DFT results

1. In2O3 (Ia-3) doped on O sites at an atomic ratio I/(I + O) = 4.17% (1.9×10²¹ cm⁻³), periodically doped with neutral impurities, r2SCAN cell parameters from before doping, excluding SOC: LAK on r²SCAN geometries (remark: the same calculation in HSE06 missed its lab check) Fermi level position with respect to the valence band edge (E_F − E_v) 3.698 eV, optical band gap widening 1.808 eV, electron optical effective mass 0.476 m_e, bare plasma energy 2.35 eV
2. Ga-site-doped GaN (P63mc, [Ti]/([Ti]+[Ga]) = 2.78%, N_Ti = 1.2×10²¹ cm⁻³), neutral dopant superlattice, lattice fixed at the undoped r2SCAN value, C_s site, without SOC: r²SCAN (remark: the same calculation in HSE06 missed its lab check; another form is close in energy, and other methods may prefer it; dopant states pin the Fermi level, so the carrier count is an estimate) Fermi level position with respect to the valence band edge (E_F − E_v) 2.950 eV, optical band gap widening 0.680 eV
3. Zn-site-doped ZnO (P63mc, [Bi]/([Bi]+[Zn]) = 6.25%, N_Bi = 2.6×10²¹ cm⁻³), periodically doped with neutral impurities, r2SCAN cell parameters from before doping, excluding SOC: LAK on r²SCAN geometries (remark: the same calculation in HSE06 missed its lab check; the Fermi level is uncertain) Fermi level position with respect to the valence band edge (E_F − E_v) 3.041 eV, optical band gap widening 1.804 eV
4. tantalum-doped α-Ga2O3 (R-3c), 6.25% Ga-site substitution, 2.6×10²¹ cm⁻³, periodically doped with neutral impurities, r2SCAN cell parameters from before doping, excluding SOC: r²SCAN (remark: the same calculation in HSE06 missed its lab check; dopant states pin the Fermi level, so the carrier count is an estimate) Fermi level position with respect to the valence band edge (E_F − E_v) 4.691 eV, electron optical effective mass 0.427 m_e, bare plasma energy 1.61 eV
5. MgZnO2 (Pmc21) with Nb on 3.12% of the Zn sites (6.6×10²⁰ cm⁻³), ordered alloy, periodic array of neutral dopants, at the undoped r2SCAN lattice, no spin-orbit coupling: LAK on r²SCAN geometries (remark: the same calculation in HSE06 missed its lab check) Fermi level position with respect to the valence band edge (E_F − E_v) 3.582 eV, optical band gap widening 0.732 eV, electron optical effective mass 0.450 m_e, bare plasma energy 1.42 eV
6. Sn-doped InSb (F-43m, 4.5×10²⁰ cm⁻³, 3.12% of In sites substituted), non-SOC calculation, ordered array of charge-neutral dopants, undoped r2SCAN+rVV10 cell parameters: HSE06 on r²SCAN geometries (remark: this method missed its lab check; the Fermi level is uncertain; the sampled k-points may miss some valleys) Fermi level position with respect to the valence band edge (E_F − E_v) 1.241 eV, optical band gap widening 0.991 eV
7. InGaZnO4 (R3m) doped with zirconium to 4.9×10²⁰ atoms/cm³ (4% of the indium sites), Ga and Zn on separate crystal planes, periodically arranged neutral dopants, cell fixed to the undoped r2SCAN one, spin-orbit interaction omitted: r²SCAN (remark: the same calculation in HSE06 missed its lab check) Fermi level position with respect to the valence band edge (E_F − E_v) 2.551 eV, optical band gap widening 0.809 eV, electron optical effective mass 0.357 m_e, bare plasma energy 1.38 eV
8. Ta-doped Zn2SnO4 (P4122) with 6.25% of the Sn sites substituted (7.7×10²⁰ cm⁻³), periodically doped with neutral impurities, r2SCAN cell parameters from before doping, excluding SOC: r²SCAN (remark: the same calculation in HSE06 missed its lab check) Fermi level position with respect to the valence band edge (E_F − E_v) 3.014 eV, optical band gap widening 1.004 eV, electron optical effective mass 0.407 m_e, bare plasma energy 1.62 eV